Simulation summary

crystal; space group; method; result
magnesium germanium arsenide (MgGeAs2); I-42d; evGW@r2SCAN; theoretical E_g 1.9 eV
Al2Mg2Se3Te2; P-3m1; PET-OMAD-S+D3(BJ) (machine-learned potential); "modulus of rigidity (Hill average) 21.35 GPa; VRH Young's modulus 54.49 GPa; elastic stiffness coefficient c11 83.48 GPa; elastic stiffness coefficient c12 31.51 GPa; elastic stiffness coefficient c13 19.55 GPa; elastic stiffness coefficient c33 63.46 GPa"